{"formula": "CsP₃PtRu₂", "sg": "F222", "xc": "a learned potential, which relaxed it where DFT didn't", "relaxed volume (MLIP only) [Å3/atom]": 23.77, "E_form (relaxed and evaluated with an ML potential) [eV/atom]": -0.540, "MLIP E_hull (MLIP-relaxed structure) [meV per atom]": 71}
{"formula": "CHf₄P(011̄5)", "sg": "R3m", "xc": "DFT-r2SCAN", "E_surf [J m-2]": 1.89}
{"formula": "HfO2: polar orthorhombic HfO2 with 1 N, 1 Zr and 3 H added, and 1 Hf and 1 O removed, in charge state +2, structure 4a4cb0", "xc": "DFT-r2SCAN", "energy relative to the starting structure [eV]": -0.16}
{"formula": "SrNbN2", "sg": "R-3m", "xc": "DFT-r2SCAN", "density ρ [g/cc]": 6.52, "formation energy with respect to competing phases [meV per atom]": 153, "atomization energy per atom [eV/atom]": 5.60, "density of states at the Fermi energy [per eV per atom]": 0.44}